crystal & space group & system & theory & remark & result & observed \\
\hline
ZnSrBaP₂ & Cmc2₁ & - & r²SCAN & - & formation energy -1.11 eV per atom & - \\
scandium monoselenide & P6̄m2 & Br atom occupying a Se lattice site, 1/18 substitution & r²SCAN & - & substitution energy 0.95 eV & - \\
TiNbMo6 & P4/mmm & - & GGA-PBEsol & - & density of states within about 0.4 eV of the Fermi level 0.638 states/eV per atom & - \\
iron vanadate-IV & - & neutral vanadium-on-Fe antisite, simulation box of 24 atoms & r2SCAN+rVV10 & not the ground state; doubtful: the moment doesn't fit the electron count, so bands are partly filled on this k-mesh & theoretical widest gap near the Fermi level 0.607 eV; theoretical gap between filled and empty levels 0.000 eV & undoped FeVO4 (phase I, P-1): band gap 2.1 eV \\